First-principles data

According to r2SCAN on HSE06 geometries, an antimony–gold defect pair (Sb$_\text{Si}$–Au$_\text{Si}$) in c-elemental silicon (charge +1, spin 1/2, about Cs symmetry, nucleus: Si with 4 Si at 2.34 to 2.36 Å, 3.75 Å from the atom with the most spin) (remark: the ground state is unsure; the isotropic part lacks core polarization) has a ²⁹Si isotropic hf coupling (A$_{xx}$ + A$_{yy}$ + A$_{zz}$)/3 of -17.4 MHz and a silicon-29 dipolar hyperfine coupling constant (A∥ − A$_{iso}$)/2 of -4.03 MHz.
At the HSE06 level, a gold dopant on a silicon site in 4H-carborundum (4H polytype, charge -2, spin 1/2, on the hexagonal site of Si, about Cs symmetry, nucleus: Si with 4 C at 1.84 to 1.90 Å, 3.07 Å from the atom with the most spin, mean of 2 alike) (remark: rough, as it's sensitive to the k-mesh; the isotropic part lacks core polarization) shows a ²⁹Si isotropic hf coupling (A$_{xx}$ + A$_{yy}$ + A$_{zz}$)/3 of 18.6 MHz and a silicon-29 dipolar hyperfine coupling constant (A∥ − A$_{iso}$)/2 of -0.61 MHz.